Simulation summary

| Crystal | Space group | Case | Functional | Remark | Result |
|---|---|---|---|---|---|
| low quartz (SiO$_2$) | - | magnesium–tin complex (Mg$_{\mathrm{Si}}$–Sn$_{\mathrm{Si}}$), total magnetic moment 0 μB for q = 0 and 1 μB for q = -1 | HSE06 | it has rearranged away from the named sites; a lower electronic state was found; such energies were too low in their lab check | vertical emission energy for radiative electron capture at charge state 0 0.80 eV; vertical optical transition energy for electron ionization at q = -1 7.81 eV; vertical photoionization energy for hole emission from charge state 0 7.02 eV |
| diamond cubic Si | - | technetium in an interstitial position, charge 0, spin 1/2, about D2d symmetry, nucleus: Si with 4 Si at 2.36 Å, 6.08 Å from the atom with the most spin, mean of 8 alike | r2SCAN on HSE06 geometries | sensitive to the k-mesh; the isotropic part lacks core polarization | ²⁹Si Fermi contact term -4.95 MHz; anisotropic part b of the silicon-29 hyperfine interaction (where A∥ = a + 2b) -0.62 MHz |
| the reaction CHCHCHCHC* + O* → CCHCHCHC* + OH* on Ru(0001) | - | - | harmonic transition-state theory on rev-vdW-DF2 | this method missed its lab check on barriers | lg(k$_f$/s⁻¹) at 200 °C, site-normalised, unit coverages -0.6; lg(k$_f$/s⁻¹) at 300 °C, site-normalised, unit coverages 1.9; lg(k$_f$/s⁻¹) at 400 °C, site-normalised, unit coverages 3.6; log10 of the reverse rate coefficient in s⁻¹ per surface site at 300 °C, for unit coverages of the reacting species 4.2 |
| reaction of adsorbed TiF$_4$ with adsorbed AlH$_2$ to give adsorbed AlH$_2$F and adsorbed TiF$_3$ on Al-terminated γ-TiAl(110) | - | - | optB88-vdW//rev-vdW-DF2 | the same calculation in rev-vdW-DF2 missed its lab check | E$_{TS}$ − E$_{IS}$, with the reactants adsorbed separately as the initial state 0.64 eV |
| gas-phase reaction Pt(CO)3(CNMe) → Pt(CO)2(CNMe) + CO | - | CNMe: methyl isocyanide | a collision-limit estimate on ωB97M-V//PBE0-D3(BJ) | not checked against measurements; at the collision or kT/h limit | maximum possible log10 k∞ at 200 °C, k∞ in s⁻¹ 13.0; maximum possible log10 k∞ at 300 °C, k∞ in s⁻¹ 13.1; maximum possible log10 k∞ at 400 °C, k∞ in s⁻¹ 13.1 |
| rutile TiO$_2$ with 2 La_Ti and 1 V_O per 8-f.u. cell | - | most energetically favorable configuration examined, (101) film epitaxially constrained to the SnO$_2$ lattice, symmetry P1, ideal rutile parent-cell axes | LDA | the same calculation in r2SCAN+rVV10 missed its lab check; the rutile cell is probably only metastable; the rutile cell is partly reconstructed; for one orientation of the dopants; r2SCAN+rVV10 missed a lab check of how strain shifts anatase's soft mode; undoped rutile TiO2 comes out much too soft | soft-mode frequency ω$_s$ in the a direction 166 cm^-1; soft-mode frequency (E ∥ b) 102 cm^-1; ω$_{soft}$ (E ∥ c) 314 cm^-1; soft-mode share of the a-axis lattice permittivity 0.16; soft-mode share of the b-axis lattice permittivity 0.14; soft-mode fraction of the ionic dielectric tensor component ε$_{ion}$,cc 0.09 |
| H interstitial in 2:1:2 (In:Ga:Zn) amorphous In-Ga-Zn oxide | - | - | HISS | a learned potential made the glass; not checked against measurements | standard deviation over sites of the (+1/-1) transition level (only hydride configurations counted for charge -1) 0.21 eV |
| Al2 O3 | R-3c | corundum phase, strained along the (0001) normal, zero transverse strain | r²SCAN | past the first instability in r2SCAN | volumetric strain at a tensile strain of 15% 15.0 %; volumetric strain at a tensile strain of 18% 18.0 %; volumetric strain at a tensile strain of 21% 21.0 % |
| [InCl(H$_2$O)$_5$]2+ (solvent: water) | - | singlet octahedral complex | B3LYP-D4/C-PCM with no outer waters | - | d(O–H) of the most positively charged hydrogen 0.973 Å; zero-point energy correction 327.2 kJ/mol; In coordination number 6 |
| isolated neutral Pd–Pd atom pair | - | lowest-energy state found, zero impact parameter, as a function of c.m. collision energy | scalar-relativistic ωB97M-V | not checked against measurements | r$_{min}$ at 1000 eV 0.699 Å; r$_{min}$ at 3000 eV 0.502 Å |
| V_O defect in the TiN(001)–m-HfO$_2$(010)–TiN(001) sandwich | - | interface #1, 4.3 Å from the electrode's outermost atomic layer, in the monoclinic phase of HfO$_2$, CN = 3 (Hf), 9.4×10¹³/cm² | HSE06 | one site in one model | Bader electrons gained by the electrode from the defect -0.03; minimum Hf–Hf separation across the vacancy 3.46 Å |
| clean tungsten (110) surface | - | reaction Mo(MeCp)(CO)2(NO) → Mo(MeCp)(CO)(NO)* + CO* (Mo(MeCp)(CO)2(NO) = dicarbonyl(methylcyclopentadienyl)(nitrosyl)molybdenum), 1.13 nm² surface unit cell | rev-vdW-DF2//r2SCAN+rVV10 | r2SCAN+rVV10 missed its lab check on barriers; the adsorbed molecule has a nearly broken bond | ΔE‡ (from the adsorbed state) 0.43 eV |